First-principles data

crystal  space group  system  experiment  method  theoretical band gap E_g [eV]
α-cristobalite GeO2  P41212  -  GeO2 (rutile, P42/mnm): band gap = 4.68 eV  GGA-PBE  3.5
orthorhombic Na4AgCl3Br2  #71  -  -  PBE0  5.0
tetragonal GeS2  I-42d  (110) surface, 9.8 Å film  bulk GeS2 (amorphous): optical gap = 3.15 eV  HSE06@PBE  3.1
Co3Ni2  C2/m  (001) surface, 3.9 Å film  -  r²SCAN  0.0